Computed values

Compound	Case	Functional	Remark	Result
aqueous-phase equilibrium with reactants [Cu(NH₃)(H₂O)₂]⁺ + NH₃ and products [Cu(NH₃)₂]⁺ + 2 H₂O	-	DLPNO-CCSD(T)/CBS//B3LYP-D4 plus ωB97M-V/SMD solvation with no outer waters	the same calculation in ωB97M-V/SMD missed its lab check; the method's mean absolute error on like measurements is 9.5 log units	base-10 logarithm of the binding constant K at 25 °C 10.6
C₂H₄NO₂⁻ binding to [Sc(H₂O)₇]³⁺ in water to give [Sc(C₂H₅NO₂)(OH)(H₂O)₄]²⁺ with release of 2 H₂O	ligand, in any protonation state: glycinate	ωB97M-V/SMD//B3LYP-D4 with 12 explicit outer waters	this method missed its lab check; the method's mean absolute error on like measurements is 1.8 log units	base-10 logarithm of the binding constant K at 25 °C 8.0; standard reaction free energy ΔG° at 25 °C -45.7 kJ mol⁻¹
[Bi(NH₃)(H₂O)₇]³⁺(aq) + NH₃(aq) ⇌ [Bi(NH₃)₂(H₂O)₆]³⁺(aq) + H₂O	-	LC-ωPBE-D3(BJ)/SMD//B3LYP-D4 with no outer waters	the same calculation in ωB97M-V/SMD missed its lab check; the method's mean absolute error on like measurements is 8.8 log units	base-10 logarithm of the binding constant K at 25 °C 5.6
[Mg(H₂O)₆]²⁺ + HO₂⁻ = [Mg(HO₂)(H₂O)₅]⁺ + H₂O (aqueous)	ligand, in any protonation state: peroxide	ωB97M-V/SMD//B3LYP-D4 with no outer waters	this method missed its lab check; the method's mean absolute error on like measurements is 8.1 log units	base-10 logarithm of the binding constant K at 25 °C 7.2; standard reaction free energy ΔG° at 25 °C -41.0 kJ mol⁻¹
the aqueous equilibrium [Ni(C2H3O2)(H2O)5]⁺ + C2H3O2⁻ ⇌ [Ni(C2H3O2)2(H2O)3] + 2 H2O	ligand, in any protonation state: acetate	ωB97M-V/SMD//B3LYP-D4 with 12 explicit outer waters	this method missed its lab check; the method's mean absolute error on like measurements is 1.8 log units	base-10 logarithm of the binding constant K at 25 °C 0.2; standard reaction free energy ΔG° at 25 °C -0.9 kJ mol⁻¹
binding of F⁻ to [YF(H₂O)₇]²⁺ in aqueous solution to form [YF₂(H₂O)₆]⁺ and H₂O	-	LC-ωPBE-D3(BJ)/SMD//B3LYP-D4 with no outer waters	the same calculation in ωB97M-V/SMD missed its lab check; the method's mean absolute error on like measurements is 8.8 log units	base-10 logarithm of the binding constant K at 25 °C 14.7
substitution of C₂H₃N₃ for H₂O in aqueous [Zn(C₂H₃N₃)(H₂O)₅]²⁺ to form [Zn(C₂H₃N₃)₂(H₂O)₄]²⁺	ligand, in any protonation state: 1,2,4-triazole	PBE0-D3(BJ)/SMD//B3LYP-D4 with 12 explicit outer waters	the same calculation in ωB97M-V/SMD missed its lab check; the method's mean absolute error on like measurements is 2.2 log units	base-10 logarithm of the binding constant K at 25 °C 0.8
reaction [Co(C₃H₂O₄)(H₂O)₄] + C₃H₂O₄²⁻ ⇌ [Co(C₃H₂O₄)₂(H₂O)₂]²⁻ + 2 H₂O in aqueous solution	ligand, in any protonation state: malonate	PBE0-D3(BJ)/SMD//B3LYP-D4 with 12 explicit outer waters	the same calculation in ωB97M-V/SMD missed its lab check; the method's mean absolute error on like measurements is 2.2 log units	base-10 logarithm of the binding constant K at 25 °C 4.3
aqueous equilibrium [Zn(H2O)6]²⁺ + C2H4O7P2⁴⁻ ⇌ [Zn(C2H4O7P2)(H2O)3]²⁻ + 3 H2O	ligand, in any protonation state: 1-hydroxyethane-1,1-diphosphonate	LC-ωPBE-D3(BJ)/SMD//B3LYP-D4 with no outer waters	the same calculation in ωB97M-V/SMD missed its lab check; the method's mean absolute error on like measurements is 8.8 log units	base-10 logarithm of the binding constant K at 25 °C 30.2
aqueous-phase ligand exchange [Cu(C₃H₄N₂)(OH)] + C₃H₃N₂⁻ ⇌ [Cu(C₃H₃N₂)₂]⁻ + H₂O	ligand, in any protonation state: pyrazole	ωB97M-V/SMD//B3LYP-D4 with no outer waters	this method missed its lab check; the method's mean absolute error on like measurements is 8.1 log units	base-10 logarithm of the binding constant K at 25 °C 8.7; standard reaction free energy ΔG° at 25 °C -49.7 kJ mol⁻¹
the aqueous equilibrium [Sn(H2O)5]²⁺ + NO3⁻ ⇌ [Sn(NO3)(H2O)3]⁺ + 2 H2O	ligand, in any protonation state: nitrate	PBE0-D3(BJ)/SMD//B3LYP-D4 with 12 explicit outer waters	the same calculation in ωB97M-V/SMD missed its lab check; the method's mean absolute error on like measurements is 2.2 log units	base-10 logarithm of the binding constant K at 25 °C -0.8
solution-phase binding step F⁻ + [RuF₅(H₂O)]⁻ ⇄ [RuF₆]²⁻ + H₂O (solvent: water)	-	ωB97M-V/SMD//B3LYP-D4 with 12 explicit outer waters	this method missed its lab check; the method's mean absolute error on like measurements is 1.8 log units	base-10 logarithm of the binding constant K at 25 °C -1.9; standard reaction free energy ΔG° at 25 °C 10.8 kJ mol⁻¹
the aqueous equilibrium [Sc(H2O)7]³⁺ + SO4²⁻ ⇌ [Sc(SO4)(H2O)5]⁺ + 2 H2O	ligand, in any protonation state: sulfate	r²SCAN-D4/SMD//B3LYP-D4 with 12 explicit outer waters	the same calculation in ωB97M-V/SMD missed its lab check; the method's mean absolute error on like measurements is 1.9 log units	base-10 logarithm of the binding constant K at 25 °C 7.5
[Zn(H₂O)₆]²⁺ + C₂H₂N₃⁻ = [Zn(C₂H₂N₃)(H₂O)₅]⁺ + H₂O (aqueous)	ligand, in any protonation state: 1,2,4-triazole	ωB97M-V/SMD//B3LYP-D4 with 12 explicit outer waters	this method missed its lab check; the method's mean absolute error on like measurements is 1.8 log units	base-10 logarithm of the binding constant K at 25 °C 4.9; standard reaction free energy ΔG° at 25 °C -28.2 kJ mol⁻¹
[In(H₂O)₆]³⁺(aq) + CH₅N(aq) ⇌ [In(CH₅N)(H₂O)₅]³⁺(aq) + H₂O	ligand, in any protonation state: methylamine	r²SCAN-D4/SMD//B3LYP-D4 with 12 explicit outer waters	the same calculation in ωB97M-V/SMD missed its lab check; the method's mean absolute error on like measurements is 1.9 log units	base-10 logarithm of the binding constant K at 25 °C 5.5
C₅H₇O₂⁻ binding to [Ga(H₂O)₆]³⁺ in water to give [Ga(C₅H₇O₂)(H₂O)₄]²⁺ with release of 2 H₂O	ligand, in any protonation state: acetylacetonate	ωB97M-V/SMD//B3LYP-D4 with 12 explicit outer waters	this method missed its lab check; the method's mean absolute error on like measurements is 1.8 log units	base-10 logarithm of the binding constant K at 25 °C 11.8; standard reaction free energy ΔG° at 25 °C -67.5 kJ mol⁻¹
the aqueous equilibrium [MnF2(H2O)4] + F⁻ ⇌ [MnF3(H2O)3]⁻ + H2O	-	LC-ωPBE-D3(BJ)/SMD//B3LYP-D4 with no outer waters	the same calculation in ωB97M-V/SMD missed its lab check; the method's mean absolute error on like measurements is 8.8 log units	base-10 logarithm of the binding constant K at 25 °C 7.7
[Ni(H₂O)₆]²⁺ + C₄H₄NO₂⁻ = [Ni(C₄H₄NO₂)(H₂O)₅]⁺ + H₂O (aqueous)	ligand, in any protonation state: succinimidate	r²SCAN-D4/SMD//B3LYP-D4 with no outer waters	the same calculation in ωB97M-V/SMD missed its lab check; the method's mean absolute error on like measurements is 8.8 log units	base-10 logarithm of the binding constant K at 25 °C 12.1
[Ga(NH₃)₃(H₂O)₃]³⁺(aq) + NH₃(aq) ⇌ [Ga(NH₃)₄(H₂O)₂]³⁺(aq) + H₂O	-	PBE0-D3(BJ)/SMD//B3LYP-D4 with no outer waters	the same calculation in ωB97M-V/SMD missed its lab check; the method's mean absolute error on like measurements is 8.8 log units	base-10 logarithm of the binding constant K at 25 °C 7.2
Cu(H₂O)₄+ + C₃H₆NO₃- = Cu(C₃H₆NO₃)(H₂O)₂ + 2 H₂O (in aqueous solution)	ligand, in any protonation state: L-serinate	ωB97M-V/SMD//B3LYP-D4 with 12 explicit outer waters	this method missed its lab check; the method's mean absolute error on like measurements is 1.8 log units	base-10 logarithm of the binding constant K at 25 °C 5.9; standard reaction free energy ΔG° at 25 °C -33.9 kJ mol⁻¹
[Co(H₂O)₆]²⁺ + H₂PO₂⁻ = [Co(H₂PO₂)(H₂O)₅]⁺ + H₂O (aqueous)	ligand, in any protonation state: hypophosphite	PBE0-D3(BJ)/SMD//B3LYP-D4 with 12 explicit outer waters	the same calculation in ωB97M-V/SMD missed its lab check; the method's mean absolute error on like measurements is 2.2 log units	base-10 logarithm of the binding constant K at 25 °C 4.0
reaction [Cu(C₆H₄O₂)(H₂O)₂] + C₆H₄O₂²⁻ ⇌ [Cu(C₆H₄O₂)₂]²⁻ + 2 H₂O in aqueous solution	ligand, in any protonation state: catecholate	ωB97M-V/C-PCM//B3LYP-D4 with no outer waters	the same calculation in ωB97M-V/SMD missed its lab check; a ligand is largely a radical, so the oxidation state is only formal	base-10 logarithm of the binding constant K at 25 °C 32.5
substitution of C₂H₃N₃ for H₂O in aqueous [Pb(H₂O)₆]²⁺ to form [Pb(C₂H₃N₃)(H₂O)₅]²⁺	ligand, in any protonation state: 1,2,4-triazole	ωB97M-V/C-PCM//B3LYP-D4 with no outer waters	the same calculation in ωB97M-V/SMD missed its lab check	base-10 logarithm of the binding constant K at 25 °C 2.5
the aqueous equilibrium [Cu(H2O)6]²⁺ + HO2⁻ ⇌ [Cu(HO2)(H2O)4]⁺ + 2 H2O	ligand, in any protonation state: peroxide	LC-ωPBE-D3(BJ)/SMD//B3LYP-D4 with no outer waters	the same calculation in ωB97M-V/SMD missed its lab check; the method's mean absolute error on like measurements is 8.8 log units	base-10 logarithm of the binding constant K at 25 °C 18.0
aqueous complexation reaction [Cr(H₂O)₆]³⁺ + C₆H₄N₃⁻ = [Cr(C₆H₅N₃)(OH)(H₂O)₄]²⁺ + H₂O	ligand, in any protonation state: benzotriazole	r²SCAN-D4/SMD//B3LYP-D4 with 12 explicit outer waters	the same calculation in ωB97M-V/SMD missed its lab check; the method's mean absolute error on like measurements is 1.9 log units	base-10 logarithm of the binding constant K at 25 °C 5.4
reaction [Cu(H₂O)₄]⁺ + C₂H₂O₂S²⁻ ⇌ [Cu(C₂H₂O₂S)(H₂O)₂]⁻ + 2 H₂O in aqueous solution	ligand, in any protonation state: thioglycolate	ωB97M-V/C-PCM//B3LYP-D4 with no outer waters	the same calculation in ωB97M-V/SMD missed its lab check	base-10 logarithm of the binding constant K at 25 °C 20.3
the aqueous equilibrium [Ni(H2O)6]²⁺ + C6H4O2²⁻ ⇌ [Ni(C6H4O2)(H2O)4] + 2 H2O	ligand, in any protonation state: catecholate	ωB97M-V/SMD//B3LYP-D4 with no outer waters	this method missed its lab check; the method's mean absolute error on like measurements is 8.1 log units; a structure keeps a stray imaginary mode	base-10 logarithm of the binding constant K at 25 °C 25.6; standard reaction free energy ΔG° at 25 °C -146.3 kJ mol⁻¹
[Fe(NH₃)₃(H₂O)₃]³⁺(aq) + NH₃(aq) ⇌ [Fe(NH₃)₄(H₂O)₂]³⁺(aq) + H₂O	-	LC-ωPBE-D3(BJ)/SMD//B3LYP-D4 with no outer waters	the same calculation in ωB97M-V/SMD missed its lab check; the method's mean absolute error on like measurements is 8.8 log units	base-10 logarithm of the binding constant K at 25 °C 5.4
[Fe(H₂O)₆]²⁺ + C₃H₃N₂⁻ = [Fe(C₃H₄N₂)(OH)(H₂O)₄]⁺ + H₂O (aqueous)	ligand, in any protonation state: imidazole	LC-ωPBE-D3(BJ)/SMD//B3LYP-D4 with no outer waters	the same calculation in ωB97M-V/SMD missed its lab check; the method's mean absolute error on like measurements is 8.8 log units	base-10 logarithm of the binding constant K at 25 °C 12.9
stepwise complex formation equilibrium [YF₃(H₂O)₄] + F⁻ ⇌ [YF₄(H₂O)₃]⁻ + H₂O in aqueous medium	-	r²SCAN-D4/SMD//B3LYP-D4 with 12 explicit outer waters	the same calculation in ωB97M-V/SMD missed its lab check; the method's mean absolute error on like measurements is 1.9 log units	base-10 logarithm of the binding constant K at 25 °C 2.2
[Ni(H₂O)₆]²⁺ + HO₂⁻ = [Ni(HO₂)(H₂O)₅]⁺ + H₂O (aqueous)	ligand, in any protonation state: peroxide	ωB97M-V/SMD//B3LYP-D4 with 12 explicit outer waters	this method missed its lab check; the method's mean absolute error on like measurements is 1.8 log units	base-10 logarithm of the binding constant K at 25 °C 5.6; standard reaction free energy ΔG° at 25 °C -31.8 kJ mol⁻¹
solution-phase equilibrium CO₃²⁻ + [Cu(H₂O)₆]²⁺ ⇌ [Cu(CO₃)(H₂O)₄]⁰ + 2 H₂O (solvent: water)	ligand, in any protonation state: carbonate	r²SCAN-D4/SMD//B3LYP-D4 with no outer waters	the same calculation in ωB97M-V/SMD missed its lab check; the method's mean absolute error on like measurements is 8.8 log units	base-10 logarithm of the binding constant K at 25 °C 26.5